{"formula": "ordered Cd0.75Hg0.25TlCl", "sg": "#121", "case": "-1.2% isotropic strain within the (001) plane", "xc": "PBEsol", "electronic DOS in a window of about ±0.4 eV centered on the Fermi energy [states/eV per atom]": 0.111, "E(ε) − E(0) [meV per atom]": 1.147, "mean in-plane normal stress in the tension-positive convention [GPa]": -0.521}
{"formula": "WTiSe3Te", "sg": "#156", "case": "-3% isotropic strain within the (0001) plane", "xc": "rev-vdW-DF2", "electronic DOS in a window of about ±0.4 eV centered on the Fermi energy [states/eV per atom]": 0.435, "E(ε) − E(0) [meV per atom]": 19.77, "mean in-plane normal stress in the tension-positive convention [GPa]": -4.621}